First-principles data

When Sr3Mg8Cd(PO4)8 in P-3 (no spin) is calculated with PBE0, the computed minimum direct band gap is 7.30 eV and the density is 3.10 g/cm^3.
We ran DFT-r2SCAN on a (111) slab of Sr2ScNbO6 (strontium scandium niobium oxide) in P21/c and found that its γ_surf is 1.34 J/m2.
When BaAu12 intermetallic in I4/mmm is calculated with RPBE (remark: +0.03 eV on another face), the RPBE-calculated hydrogen adsorption energy ΔE_H* is -0.17 eV.
When a neutral O vacancy in Ca2NdNbO6 in Pc (O-rich) is calculated with DFT-HSE06, the defect formation enthalpy ΔH_f is 6.27 eV.
When a (2-1-13) slab of CaBiO3 (calcium bismuth oxide) in R3 is calculated with DFT-r2SCAN (remark: may be polar), the γ_surf is 0.75 J/m2.
We ran DFT-r2SCAN on a (11-2) slab of Ni2Rh3 intermetallic in C2/m and found that its E_vac − E_F is 4.96 eV.
We ran r2SCAN+rVV10 on a (31-1) slab of Sc5S7 (scandium sulfide) in C2/m and found that its γ_surf is 0.80 J/m2.
We ran r2SCAN+rVV10 on Ag8In7RhTe8Se8 (22-1) in C2 and found that its γ_surf is 0.43 J/m2.
We ran DFT-HSE06 on Sr2Ir3O8 in R-3m and found that its maximum on-site magnetic moment is 0.50 μ_B, its saturation magnetization is 0.00 T and its energy advantage of parallel spin alignment over the best alternative arrangement is -41 meV per magnetic atom.
We ran DFT-r2SCAN on CuHgInTe3 (copper mercury indium telluride) in I-42d and found that its shear modulus G is 18 GPa and its modulus of elasticity is 49 GPa.
When cubic Zn2Ti3O8 is calculated with DFT-HSE06, the computed E_gap is 4.49 eV.
When chalcopyrite MgSnP2 is calculated with DFT-r2SCAN, the volume per atom is 25.0 Å3/atom.